DFT results

Crystal & Space group & Theory & Mixing enthalpy with respect to Pm SnPb$_5$SeTe$_5$ and Pm SnPb$_5$SeS$_5$ [meV atom⁻¹] \\
\hline
monoclinic Pb$_5$S$_3$SeSnTe$_2$ & Pm & DFT-PBEsol & 50.99 \\